Computed values

[RhCl(CO)2]2/SiH3Cl thermal ALD process for RhSi on Si-terminated RhSi(011) (MnP type, b < a < c setting), doses: 10 Pa for 2 s then 100 Pa for 10 s, with 5 s purges
functional: a mean-field microkinetic model on RPBE//rev-vdW-DF2 (worse than guessing on published processes)
remark: this model missed its lab check; growth from the precursor alone may be false; the model has no sink for the precursor's carbon, so any that stays limits growth; no sign that the precursor is stable; some by-products' volatility is assumed; saturation is unsure, as dense layers rebuild the surface; a dose's limit may be the assumed depth at some temperatures
T_max of the ALD window (temperature scan from 50 to 400 °C): 400 °C

tantalum mononitride (P-6m2, No. 187), WC structure, uniaxial tensile stress along [2-1-10] superimposed on a constant 8 GPa hydrostatic pressure, stress and strain measured from the pressurized state
functional: RPBE
remark: not checked against measurements
ideal tensile strength (first maximum of the true stress): 63.1 GPa
critical engineering strain εc at peak tensile stress: 22.5 %

amorphous In-Ga-Zn oxide (In:Ga:Zn = 4:2:3), O atom (neighbours Ga at 1.85 Å (which has 4 O), Ga at 1.85 Å (4 O), In at 2.21 Å (6 O)), defect-free, quenched sample 2, 1 eV broadening, energy scale calibrated to ZnO's measured peak
functional: r2SCAN with a full core hole
remark: such values missed their lab check; a learned potential made the glass
O K-edge absorption onset at a cross section of 0.25 Mb: 532.58 eV
O K-edge absorption centroid position in the 528–548 eV window: 538.70 eV
oxygen K-edge absorption peak energy (1st of 3 peaks): 535.5 eV
O K-edge NEXAFS peak energy (2nd peak out of 3): 537.6 eV
O K-edge absorption peak energy (3rd of 3 peaks): 546.4 eV

Kr + Cd system (two neutral atoms in free space), pair energy minus the sum of the isolated-atom energies, lowest state found
functional: scalar-relativistic LDA
remark: not checked against measurements
E_int at R = 1.3 Å: 57.08 eV
E_int at R = 1.4 Å: 38.82 eV
E_int at R = 1.5 Å: 26.61 eV
E_int at R = 1.6 Å: 18.35 eV
E_int at R = 1.8 Å: 8.890 eV
E_int at R = 2 Å: 4.414 eV

amorphous InGaZnO4 (cooled at 270 K/ps), In atom (neighbours O at 2.10, 2.12, 2.14 and 2.14 Å; nearest metal In at 3.13 Å; 2.18 Å from the defect) with the most spin in its sphere at an O vacancy (charge +1; the missing O was bonded to 2 In, 1 Ga and 1 Zn; nearest metals Ga at 1.9 Å, Zn at 2.0 Å, In at 2.2 Å, In at 2.3 Å and Ga at 3.7 Å)
functional: DFT-r2SCAN
remark: a learned potential made the glass; it may ionize in a larger cell; this form is never the stable one in HSE06
atomic s spin population ρs in the PAW sphere: 0.047 electrons
p contribution to the atom's net spin in its projector augmented-wave (PAW) sphere: 0.018 electrons
d spin density integrated over the atom's PAW sphere: 0.004 electrons

c-silicon, Sb–C defect pair (Sb_Si–C_i), defect charge +1, Cs point symmetry
functional: DFT-r2SCAN
mean C–Si distance over 2 neighbors of the defect C atom in a 64-site cell with one k-point: 1.751 angstrom
total spin moment m_spin: 0 Bohr magnetons

NiCp2 adsorbed on bare CoSi2(111), ending in a Si-Co-Si trilayer, 0.91 intact molecules per nm²
functional: rev-vdW-DF2
remark: not checked against measurements; partly dissociated, with a bond stretched by over 18%
adsorption energy, defined as E(adsorbate/surface) − E(surface) − E(free adsorbate): -1.43 eV

gas-phase reaction GeCl2(NMe2)2 → GeCl(NMe2)2 + Cl
functional: a collision-limit estimate on PBE0-D3(BJ)
remark: not checked against measurements
upper bound on log10(k∞/s⁻¹) at 200 °C: -25.1
upper bound on log10(k∞/s⁻¹) at 300 °C: -17.7
upper bound on log10(k∞/s⁻¹) at 400 °C: -12.4

pristine (001) facet of C54-type TiSi2, surface Ti atom (bonded to 7 Si, and to Cl and Al of the adsorbate; level with the adsorbate-free surface's top heavy atom) beside intact adsorbed AlCl3, surface coverage 0.64 nm⁻²
functional: r2SCAN ΔSCF on r2SCAN+rVV10 geometries
remark: its lab check passed, but had no case like this; the thin slab distorts; the surface is metastable, as it has a lower form; its calibration, in a metal, may not carry over; at best metastable, as a reacted form is lower; a bond of the surface opens
binding energy of the Ti 2p3/2 photoemission line (zero at the Fermi level, calibrated using one measured line): 453.99 eV

the reactant complex of the gas-phase addition WOCl4 + H2O → W(OH)2Cl4, singlet
functional: r2SCAN-D4//ωB97X-D3(BJ)
remark: not checked against measurements
H(298 K) − ΣH(free reactants, 298 K): -60.2 kJ/mol

gas-phase ion-pair formation e⁻ + ZnMe(tBu) → Zn(tBu)⁺ + CH3⁻ + e⁻
functional: B2GP-PLYP-D3(BJ)//ωB97X-D3(BJ)
remark: not checked against measurements
thermochemical threshold Eth(0 K): 9.45 eV

rutile stannic oxide, N incorporated on the O sublattice, charge +2, spin 1/2, about C1 symmetry, nucleus: Sn with 6 O at 1.99 to 2.29 Å, 3.3 Å from the atom with the most spin
functional: r2SCAN on HSE06 geometries
remark: this charge is never the stable one; the isotropic part lacks core polarization
a_iso(¹¹⁹Sn): -103 MHz
axial component b of the tin-119 hyperfine tensor (A∥ = A_iso + 2b): -11.6 MHz